Simulation summary

crystal, system, functional, remark, result
InGaZnO4 (R3m) with Sc on 6.25% of the Ga sites (7.7×10²⁰ cm⁻³), "crystal with Ga and Zn in separate layers, periodic array of neutral dopants, at the undoped r2SCAN lattice, no spin-orbit coupling", TASK on r²SCAN geometries, not checked against measurements, number of free carriers per dopant atom in the host bands 0.00
2H-MoS₂ (space group P63/mmc) doped with 2.3×10²¹ cm⁻³ selenium occupying 6.25% of the sulfur sites, "layered bulk crystal, periodic neutral dopants, pristine r2SCAN+rVV10 cell, no SOC", r²SCAN on r²SCAN+rVV10 geometries, not checked against measurements, number of free carriers per dopant atom in the host bands 0.00
2H-phase WS₂ (P63/mmc) with 1.56% Cl-for-S substitution (dopant concentration 5.7×10²⁰ cm⁻³), "3D bulk layered phase, charge-neutral ordered dopants, undoped r2SCAN+rVV10 cell, dopant site with only a mirror plane (m), no spin-orbit", r²SCAN on r²SCAN+rVV10 geometries, "not checked against measurements; another form is close in energy, and other methods may prefer it; one dopant per cell can't show mixed charge states", number of free carriers per dopant atom in the host bands 0.00
"GaN:Al (P63mc, [Al] = 1.2×10²¹ cm⁻³, 2.78% of Ga sites)", "neutral dopants in a periodic supercell, undoped r2SCAN lattice parameters, without SOC", HSE06 on r²SCAN geometries, not checked against measurements, number of free carriers per dopant atom in the host bands 0.00; calculated undoped band-gap energy Eg0 3.199 eV; calculated energy gap between the highest occupied and lowest unoccupied bands of the doped cell on the k-point mesh 3.240 eV
tetragonal SnO₂ (P42/mnm) doped with 5.7×10²⁰ cm⁻³ Pb (2.08% of the Sn sites), "neutral dopants in a periodic supercell, undoped r2SCAN lattice parameters, without SOC", TASK on r²SCAN geometries, not checked against measurements, number of free carriers per dopant atom in the host bands 0.00
"GaN:F (P63mc, [F] = 1.2×10²¹ cm⁻³, 2.78% of N sites)", "periodic neutral dopants, r2SCAN lattice of the undoped material, dopant site symmetry m, SOC not included", LAK on r²SCAN geometries, "not checked against measurements; another form is close in energy, and other methods may prefer it; one dopant per cell can't show mixed charge states", number of free carriers per dopant atom in the host bands 0.00
2H-WS2 (P63/mmc) with C on 2.08% of the S sites (7.7×10²⁰ cm⁻³), "bulk layered crystal, periodic array of neutral dopants, at the undoped r2SCAN+rVV10 lattice, no spin-orbit coupling", HSE06 on r²SCAN+rVV10 geometries, not checked against measurements; one dopant per cell can't show mixed charge states, number of free carriers per dopant atom in the host bands 0.00
"InP:Cl (F-43m, N_Cl = 6.1×10²⁰ cm⁻³, 3.12% of P sites)", "periodic array of neutral dopants, at the undoped r2SCAN+rVV10 lattice, site symmetry m, no spin-orbit coupling", r2SCAN meta-GGA, not checked against measurements; the host is distorted throughout the cell; one dopant per cell can't show mixed charge states, number of free carriers per dopant atom in the host bands 0.00
"AlN:C (P63mc, [C] = 1.3×10²¹ cm⁻³, 2.78% of Al sites)", "periodic neutral dopants, r2SCAN lattice of the undoped material, dopant site symmetry m, SOC not included", r2SCAN meta-GGA, not checked against measurements; one dopant per cell can't show mixed charge states, number of free carriers per dopant atom in the host bands 0.00
"Mn-substituted 4H-SiC (P63mc, 6.25% of Si atoms replaced, dopant density 3.0×10²¹ cm⁻³)", "ordered array of neutral impurities on quasi-cubic (k) sites, 4 nearest-neighbor C, pure host's r2SCAN lattice, local symmetry 3m, spin-orbit coupling neglected", TASK on r²SCAN geometries, "not checked against measurements; another form is close in energy, and other methods may prefer it; one dopant per cell can't show mixed charge states", number of free carriers per dopant atom in the host bands 0.00
Ge (Fd-3m) doped with 0.781 at.% substitutional Ti (3.4×10²⁰ cm⁻³), "periodic dopants in charge state q = 0, undoped lattice parameters from r2SCAN, w/o SOC, CB edge taken as Ec(L)", r2SCAN meta-GGA, not checked against measurements, number of free carriers per dopant atom in the host bands 0.00
"GaN:Sn (P63mc, [Sn] = 2.7×10²¹ cm⁻³, 6.25% of N sites)", "neutral dopants in a periodic supercell, undoped r2SCAN lattice parameters, without SOC", LAK on r²SCAN geometries, not checked against measurements; one dopant per cell can't show mixed charge states, number of free carriers per dopant atom in the host bands 0.00
2H-phase WS₂ (P63/mmc) with 4.17% Zr-for-W substitution (dopant concentration 7.7×10²⁰ cm⁻³), "layered bulk crystal, periodic neutral dopants, pristine r2SCAN+rVV10 cell, no SOC", HSE06 on r²SCAN+rVV10 geometries, not checked against measurements; one dopant per cell can't show mixed charge states, number of free carriers per dopant atom in the host bands 0.00
Si₃Ge (space group P-4m2) in which Sn replaces 0.521% of the Si atoms (1.9×10²⁰ cm⁻³), "ordered alloy, charge-neutral dopants repeated periodically, Si_2Ge_2-coordinated site, cell at the pristine-host r2SCAN lattice, site symmetry mm2 (C2v), spin-orbit omitted", TASK on r²SCAN geometries, "not checked against measurements; another form is close in energy, and other methods may prefer it", number of free carriers per dopant atom in the host bands 0.00
"Zn₂SnO₄ (P₄₁₂₂):Si_Zn 12.5%, 3.1×10²¹ cm⁻³", "periodic supercell, dopant charge state q = 0, site next to 4 O, undoped r2SCAN cell parameters, site point group 1, SOC not included", HSE06 on r²SCAN geometries, not checked against measurements; the host is distorted throughout the cell; one dopant per cell can't show mixed charge states, number of free carriers per dopant atom in the host bands 0.00
InGaZnO₄ (R3m) with [Lu_In] = 7.7×10²⁰ cm⁻³ (6.25% of all In sites), "periodically doped crystal, Ga and Zn segregated by layer, neutral dopants, cell held at the pristine r2SCAN size and shape, no spin-orbit interaction", r2SCAN meta-GGA, not checked against measurements, number of free carriers per dopant atom in the host bands 0.00